formula & case & method & remark & result \\
\hline
amorphous ternary In-Sn-O oxide, In:Sn = 9:1 by atom count & - & r²SCAN & a learned potential made the glass; not checked against measurements & share of linked metal-oxygen polyhedra that share a corner 67 %; share of linked metal-oxygen polyhedra that share an edge 31 %; share of linked metal-oxygen polyhedra that share a face 2 % \\
a-Si3N4 with 4.3 NH2/nm² and 4.3 NH/nm² & MoCl5 adsorbed on a full inhibitor layer of 2,2,6,6-tetramethyl-3,5-heptanedione (enol) (bound by Hthd + NH2* → C11H19O2* + NH3; 1.7 per nm²), less one molecule per cell,, in-plane cell area 1.16 nm² & rev-vdW-DF2//r2SCAN+rVV10 & not checked against measurements; one patch of a glass that a learned potential made; the adsorbed precursor is ionized, so this holds only at about one per cell; the reference layer relaxed to a lower form; the slab has a lower form & non-dissociative adsorption energy (negative if bound) -0.98 eV \\